Q: What does revPBE give for Cd3SSeTe [Cm] (remark: doubtful: it includes the strain energy of another functional's geometry)?
A: The energy of formation is -0.56 eV/atom.

Q: What does DFT-PBEsol give for Sc2AlGaN4 [P4/mmm] (m/n superlattice, m = 1, n = 1)?
A: The energy of formation is -1.29 eV/atom.

Task: estimate the DFT-PBE result for CuCoNiGe2 [Pm] (4 + 4 superlattice).
Answer: energy of formation -0.19 eV/atom

Task: estimate the DFT (LDA) result for Pt2NiPdSi2 [P-4m2] (m/n superlattice, m = 2, n = 2).
Answer: energy of formation -0.67 eV/atom

Q: What does SCAN give for ZrSnSe2S2 [Cmmm] (m/n superlattice, m = 1, n = 1) (remark: doubtful: it includes the strain energy of another functional's geometry)?
A: The energy of formation is -0.89 eV/atom.

Q: What does r²SCAN+D3(BJ) give for AlBSb2 [P-4m2] (remark: doubtful: it includes the strain energy of another functional's geometry)?
A: The energy of formation is 0.23 eV/atom.

Q: What does SevenNet-0 (machine-learned potential) give for YIrMg [Imma]?
A: The energy of formation is -0.53 eV/atom.

Q: What does DFT-PBEsol give for Zr2CN [P-6m2]?
A: The energy of formation is -1.33 eV/atom.

Task: estimate the DFT-PBEsol result for Pb2GeSn [P-4m2].
Answer: energy of formation 0.25 eV/atom

Task: estimate the DFT (LDA) result for Sn2Ge2SSe3 [Pm] (m/n superlattice, m = 4, n = 4) (remark: doubtful: it includes the strain energy of another functional's geometry).
Answer: energy of formation -0.33 eV/atom

Q: What does MACE-MPA-0 (machine-learned potential) give for GdGeSn [I-4m2]?
A: The energy of formation is -0.43 eV/atom.

Q: What does DFT (r2SCAN) give for WTiO4 [Cmmm] (remark: doubtful: it includes the strain energy of another functional's geometry)?
A: The energy of formation is -2.64 eV/atom.

Task: estimate the rev-vdW-DF2 result for NbW2CrAsP [Pm] (2 + 2 superlattice) (remark: doubtful: it includes the strain energy of another functional's geometry).
Answer: energy of formation -0.15 eV/atom

Task: estimate the PET-OMat-S (machine-learned potential) result for Co2PdPtNi2 [P3m1] (2 + 2 superlattice).
Answer: energy of formation 0.03 eV/atom

Task: estimate the PET-MAD-S 1.6 (machine-learned potential) result for HfPdCdZn [Pmmm].
Answer: energy of formation -0.28 eV/atom

Q: What does PBE+D3 give for a two-dimensional (2D) nanosheet of GaS (remark: doubtful: it includes the strain energy of another functional's geometry)?
A: The energy of formation is -0.72 eV/atom.